Computed values

formula  space group  case  functional  result
hexagonal zinc telluride  #186  V$_{Te}^{0}$ center, 36-atom supercell at +1% (0001) epitaxial strain  GGA-PBE  mean outward relaxation of the nearest neighbours around the defect -0.073 Å; displacement d$_{max}$ of the most displaced host atom 1.299 Å
Y3ScIn4Al4N12  P3m1  -  GGA-PBEsol  volume 11.5 Å3/atom